{"compound": "Au6 Ga2 Mn1", "space_group": "C2/c", "method": "r²SCAN", "abs(C_Q) for Ga [MHz]": 19.2, "highest-frequency Ga NQR line [MHz]": 9.70}
{"compound": "Rb₂C₃O₃N₃H", "space_group": "Cmcm", "method": "r²SCAN", "abs(C_Q) for H [MHz]": 0.211, "highest-frequency H NQR line [MHz]": 0.167}
{"compound": "C2 Ca1 Cs1 O6", "space_group": "C2/c", "method": "r²SCAN", "abs(C_Q) for Ca [MHz]": 1.40, "highest-frequency Ca NQR line [MHz]": 0.274, "V_zz at the C nucleus [×10²¹ V/m²]": 2.92, "quadrupole asymmetry parameter for carbon": 0.11}
{"compound": "Al1 Ge1 Sc1", "space_group": "Pnma", "method": "r²SCAN", "abs(C_Q) for Al [MHz]": 4.21, "highest-frequency Al NQR line [MHz]": 1.20, "V_zz at the Ge nucleus [×10²¹ V/m²]": 7.31, "quadrupole asymmetry parameter for germanium": 0.25, "abs(C_Q) for Ge [MHz]": 34.6, "highest-frequency Ge NQR line [MHz]": 5.74}
{"compound": "Mn2 Pd5 Sb1", "space_group": "Pbam", "method": "r²SCAN", "abs(C_Q) for Sb [MHz]": 54.9, "highest-frequency Sb NQR line [MHz]": 16.5}
{"compound": "Pa1 Rb2 S6 Sc2", "space_group": "C2/m", "method": "r²SCAN+rVV10", "abs(C_Q) for Sc [MHz]": 2.90, "highest-frequency Sc NQR line [MHz]": 0.620}
{"compound": "Ti6BiN", "space_group": "R-3m", "method": "r²SCAN", "abs(C_Q) for Bi [MHz]": 201, "highest-frequency Bi NQR line [MHz]": 33.4, "V_zz at the N nucleus [×10²¹ V/m²]": 0.75, "quadrupole asymmetry parameter for nitrogen": 0.00, "abs(C_Q) for N [MHz]": 0.369, "highest-frequency N NQR line [MHz]": 0.276}
{"compound": "Ca2HfVO6", "space_group": "C2/m", "method": "r²SCAN+U", "abs(C_Q) for Hf [MHz]": 879, "highest-frequency Hf NQR line [MHz]": 178, "V_zz at the V nucleus [×10²¹ V/m²]": 6.87, "quadrupole asymmetry parameter for vanadium": 0.04, "abs(C_Q) for V [MHz]": 8.63, "highest-frequency V NQR line [MHz]": 1.85}
{"compound": "Bi1 In1 O2", "space_group": "P6₃/mmc", "method": "r²SCAN", "abs(C_Q) for In [MHz]": 157, "highest-frequency In NQR line [MHz]": 26.2, "V_zz at the O nucleus [×10²¹ V/m²]": 0.51, "quadrupole asymmetry parameter for oxygen": 0.00, "abs(C_Q) for O [MHz]": 0.316, "highest-frequency O NQR line [MHz]": 0.095}
{"compound": "As1 H1 Pa1 Ru1", "space_group": "P4/nmm", "method": "r²SCAN", "abs(C_Q) for As [MHz]": 15.5, "highest-frequency As NQR line [MHz]": 7.75, "V_zz at the H nucleus [×10²¹ V/m²]": -0.07, "quadrupole asymmetry parameter for hydrogen": 0.00, "abs(C_Q) for H [MHz]": 0.0050, "highest-frequency H NQR line [MHz]": 0.0038}
{"compound": "F1 Nb1 O4 Zr1", "space_group": "P222₁", "method": "r²SCAN", "abs(C_Q) for Nb [MHz]": 56.5, "highest-frequency Nb NQR line [MHz]": 9.37, "V_zz at the F nucleus [×10²¹ V/m²]": 7.25, "quadrupole asymmetry parameter for fluorine": 0.15}
{"compound": "Tl3Re2OBr10", "space_group": "I4/mmm", "method": "r²SCAN+rVV10", "abs(C_Q) for O [MHz]": 2.26, "highest-frequency O NQR line [MHz]": 0.677}
{"compound": "O3 Rb1 Re1 S1", "space_group": "P2₁/c", "method": "r²SCAN", "abs(C_Q) for Re [MHz]": 117, "highest-frequency Re NQR line [MHz]": 31.4, "V_zz at the S nucleus [×10²¹ V/m²]": 4.81, "quadrupole asymmetry parameter for sulfur": 0.09, "abs(C_Q) for S [MHz]": 8.07, "highest-frequency S NQR line [MHz]": 4.04}
{"compound": "Cr2 Rh1 Ru1", "space_group": "Pmmn", "method": "r²SCAN", "abs(C_Q) for Ru [MHz]": 24.4, "highest-frequency Ru NQR line [MHz]": 6.73, "V_zz at the Rh nucleus [×10²¹ V/m²]": -2.86, "quadrupole asymmetry parameter for rhodium": 0.38}
{"compound": "Eu1 O6 Sb1 Sr2", "space_group": "P2₁/c", "method": "r²SCAN", "abs(C_Q) for Sb [MHz]": 14.8, "highest-frequency Sb NQR line [MHz]": 3.93}
{"compound": "Al1 Ru2 Ti1", "space_group": "P4/mmm", "method": "r²SCAN", "abs(C_Q) for Ti [MHz]": 1.35, "highest-frequency Ti NQR line [MHz]": 0.290, "V_zz at the Al nucleus [×10²¹ V/m²]": -0.56, "quadrupole asymmetry parameter for aluminum": 0.00, "abs(C_Q) for Al [MHz]": 2.00, "highest-frequency Al NQR line [MHz]": 0.600}
{"compound": "Cu1 Mg2 Zn1", "space_group": "Cmcm", "method": "r²SCAN", "abs(C_Q) for Cu [MHz]": 19.7, "highest-frequency Cu NQR line [MHz]": 10.7, "V_zz at the Zn nucleus [×10²¹ V/m²]": 2.44, "quadrupole asymmetry parameter for zinc": 0.57, "abs(C_Q) for Zn [MHz]": 7.20, "highest-frequency Zn NQR line [MHz]": 2.05}
{"compound": "C24H18CuN2O8", "space_group": "P-1", "method": "r²SCAN+rVV10", "abs(C_Q) for Cu [MHz]": 47.3, "highest-frequency Cu NQR line [MHz]": 24.0}
{"compound": "β-aluminium titanate", "space_group": "Cmcm", "method": "r²SCAN", "abs(C_Q) for Ti [MHz]": 11.2, "highest-frequency Ti NQR line [MHz]": 2.34}
{"compound": "As1 Ni1 Sr1", "space_group": "I4₁md", "method": "r²SCAN", "abs(C_Q) for Ni [MHz]": 9.10, "highest-frequency Ni NQR line [MHz]": 4.57, "V_zz at the As nucleus [×10²¹ V/m²]": 2.32, "quadrupole asymmetry parameter for arsenic": 0.90, "abs(C_Q) for As [MHz]": 17.5, "highest-frequency As NQR line [MHz]": 9.84}
{"compound": "Cr2 Ir5 Mo1", "space_group": "Fmm2", "method": "r²SCAN", "abs(C_Q) for Cr [MHz]": 3.43, "highest-frequency Cr NQR line [MHz]": 1.94}
{"compound": "Cu2 K2 O6 Te1", "space_group": "C2/m", "method": "r²SCAN+U", "abs(C_Q) for Cu [MHz]": 81.4, "highest-frequency Cu NQR line [MHz]": 40.9, "V_zz at the Te nucleus [×10²¹ V/m²]": 11.6, "quadrupole asymmetry parameter for tellurium": 0.54}
{"compound": "La2 O6 Pt1 Zn1", "space_group": "P2₁/c", "method": "r²SCAN", "abs(C_Q) for Zn [MHz]": 1.81, "highest-frequency Zn NQR line [MHz]": 0.532}
{"compound": "Cs2 F4 V1", "space_group": "I4/mmm", "method": "r²SCAN+U", "abs(C_Q) for V [MHz]": 3.48, "highest-frequency V NQR line [MHz]": 0.746}
{"compound": "Au6 Ge1 Mg1", "space_group": "I4/mmm", "method": "r²SCAN", "abs(C_Q) for Ge [MHz]": 15.5, "highest-frequency Ge NQR line [MHz]": 2.58}
{"compound": "Be1 Br4 Cs1 K1", "space_group": "P2₁/m", "method": "r²SCAN+rVV10", "abs(C_Q) for K [MHz]": 1.66, "highest-frequency K NQR line [MHz]": 0.869, "V_zz at the Be nucleus [×10²¹ V/m²]": 0.07, "quadrupole asymmetry parameter for beryllium": 0.18, "abs(C_Q) for Be [MHz]": 0.089, "highest-frequency Be NQR line [MHz]": 0.045}
{"compound": "C₁₀H₁₀Br₄Cl₂N₂O₂U", "space_group": "P1̄", "method": "r²SCAN+rVV10", "abs(C_Q) for Cl [MHz]": 70.5, "highest-frequency Cl NQR line [MHz]": 35.6}
{"compound": "Ag2 Cu1 K1 Se2", "space_group": "C2/m", "method": "r²SCAN", "abs(C_Q) for Cu [MHz]": 38.9, "highest-frequency Cu NQR line [MHz]": 19.7}
{"compound": "BaBeF4", "space_group": "Pnma", "method": "r²SCAN", "abs(C_Q) for Be [MHz]": 0.161, "highest-frequency Be NQR line [MHz]": 0.083}
{"compound": "TiTaGe2As2", "space_group": "P4mm", "method": "r²SCAN", "abs(C_Q) for Ta [MHz]": 1047, "highest-frequency Ta NQR line [MHz]": 224, "V_zz at the Ge nucleus [×10²¹ V/m²]": -12.4, "quadrupole asymmetry parameter for germanium": 0.00, "abs(C_Q) for Ge [MHz]": 58.7, "highest-frequency Ge NQR line [MHz]": 9.78}
{"compound": "Al1 Nb1 Pt1", "space_group": "P6₃/mmc", "method": "r²SCAN", "abs(C_Q) for Al [MHz]": 6.87, "highest-frequency Al NQR line [MHz]": 2.06}
{"compound": "Ca1 Mn1 O6 Sb1", "space_group": "P3̄1c", "method": "r²SCAN+U", "abs(C_Q) for Mn [MHz]": 4.81, "highest-frequency Mn NQR line [MHz]": 1.44, "V_zz at the Sb nucleus [×10²¹ V/m²]": 5.25, "quadrupole asymmetry parameter for antimony": 0.00, "abs(C_Q) for Sb [MHz]": 69.0, "highest-frequency Sb NQR line [MHz]": 20.7}